* CsTlAgTiF6 in F-43m: DFT (PBE) (remark: doubtful) theoretical density 5.504 g/cm³, lattice parameter along the a axis 9.014 angstrom, average distance between Tl and its 12 nearest neighbours 3.199 angstrom, average distance between Cs and its 12 nearest neighbours 3.199 angstrom
* 2H-chromium diselenide, neutral Cr-site vacancy, in-plane strain: +1% biaxial, plane: (0001), cell size: 24 atoms, μ_Se at the Se-rich limit: DFT-LDA (remark: doubtful: it includes the strain energy of another functional's geometry) formation energy E_f 2.30 eV